compound, space group, case, method, remark, result
Ga4 N3 P1, "Pm-3m, cubic", -, HSE, -, DOS within ~0.4 eV of EF 0.220 states/eV per atom; highest Γ-point phonon frequency of the simulation cell 496.4 cm^-1
Co1 Ge1 Mn2, "F-43m, cubic", -, r²SCAN, "doubtful: the run may have ended in a false, metastable or unconverged electronic or spin state", cell volume per atom 13.2 Å3/atom
B1 Ga2 In1 P4, "R3m, rhombohedral", -, GGA-PBEsol, -, cell volume per atom 19.1 Å3/atom
Ca1 Ge4 Ir4 Sr1, "Cmmm, orthorhombic", under biaxial strain of +1.5% in the (001) plane, BEEF-vdW, -, DOS within ~0.2 eV of EF 0.281 states/eV per atom; elastic strain energy 5.270 meV/atom; mean in-plane stress σ∥ (positive = tensile) 2.996 GPa
Cs2SbOF5, I4mm, -, GGA-PBEsol, -, static dielectric constant 6.6
Zr2N2Se, P63/mmc, +0.5% biaxial strain in the (0001) plane, HSE, -, computed direct band gap 2.443 eV; elastic strain energy 0.787 meV/atom; mean in-plane stress σ∥ (positive = tensile) 1.656 GPa
Ge1 Sb1 Te3, "R3m, rhombohedral", -, SCAN+rVV10, -, computed E_gap 0.00 eV
Co1 Ge1 Mg1, "P4/nmm, tetragonal", "under biaxial strain of +1.5% in the (001) plane, other dimensions fixed", HSE, -, computed E_gap 0.00 eV
InAl2SbAs2, P3m1, -, r²SCAN, -, "c13 32.46 GPa; c33 123.5 GPa; c44 30.52 GPa; Voigt-Reuss-Hill Poisson ratio ν_VRH 0.265; hardness (Vickers, empirical estimate) 5.201 GPa; polycrystalline P-wave velocity 4.874 km/s"
In1 Sc1 Se3 Zn1, "Cmcm, orthorhombic", under biaxial strain of -1% in the (010) plane, HSE, -, cell volume per atom 24.9 Å3/atom
Al3 La1 Pd4, "R-3m, rhombohedral", -, SG4, -, DOS within ~0.2 eV of EF 0.522 states/eV per atom
TiSiC2, R3m, "+1% uniaxial strain along [0001], other dimensions held", sX-LDA, -, computed direct band gap 1.903 eV
As2 Mg1 Pb2, "C2/m, monoclinic", -, HSE, -, computed E_gap 0.00 eV
KMg2Cd2P3, R-3m, on the lattice of KMg2Cd2As3, HSE, -, computed direct band gap 1.174 eV
Co1 Zr5, "P4/mmm, tetragonal", under +4.5% shear between [100] and [001], HSEsol, -, softest optical mode frequency at q = 0 (negative if unstable) 63.22 cm^-1
CsNa2P, Pmmn, -, GGA-PBEsol, -, softest optical mode frequency at q = 0 (negative if unstable) 41.48 cm^-1
Al4 As2 N1 P1, "Pm, monoclinic", in the unit cell of Ga4NPAs2, r²SCAN, -, softest optical mode frequency at q = 0 (negative if unstable) 92.88 cm^-1
F6 Ni1 Zr1, "Fm-3m, cubic", under biaxial strain of +0.75% in the (001) plane, GGA-PBEsol, -, softest optical mode frequency at q = 0 (negative if unstable) 29.67 cm^-1
half-Heusler HfCoBi, "F-43m, cubic", -, GGA-PBEsol, -, directionally averaged long-wavelength refractive index 4.445; ne − no 0.000
Ge1 Y1 Zn2, "P4/mmm, tetragonal", under biaxial strain of +1.6% in the (001) plane, r²SCAN+rVV10, -, DOS within ~0.2 eV of EF 0.272 states/eV per atom; average Fermi velocity 9.625 10⁵ m/s
Ac1 Cs2 La1 S4, "P2/m, monoclinic", -, r²SCAN+SOC, -, computed E_gap 2.86 eV
tin monoxide, "Pmn21, orthorhombic", under +2.4% shear between [100] and [001], LDA, without LO-TO splitting, highest-frequency Γ mode without LO–TO splitting 480 cm^-1
Bi1 F5 N2, "Immm, orthorhombic", under +3.6% shear between [010] and [100], HSE06+D3(BJ), doubtful: the differences between the cells may be largely numerical noise or rounding; without LO-TO splitting, highest-frequency Γ mode without LO–TO splitting 2478 cm^-1
Ca1 Cu4 In1, "F-43m, cubic", -, rMS-RPBEl, -, computed E_gap 0.00 eV